Computed values

Ta (space group P4$_{2}$/mnm), H–vacancy complex, energetically most favorable Ta site, H adjacent to 4 Ta / r²SCAN / shortest H-Ta interatomic distance: 2.00 Å / off-center displacement of H from the vacancy at the nearest ideal Ta site: 1.56 Å